DFT results

With r²SCAN, we obtain for Sc6P3TeS2 (C2/m, monoclinic) an electric field gradient (EFG) Vzz at tellurium nuclei of -1.60 ×10²¹ V/m², a quadrupole asymmetry parameter for tellurium of 0.21, an electric field gradient (EFG) Vzz at sulfur nuclei of -0.62 ×10²¹ V/m², a quadrupole asymmetry parameter for sulfur of 0.65, a magnitude of CQ(S) of 1.03 MHz and a max. NQR freq. (S) of 0.551 MHz.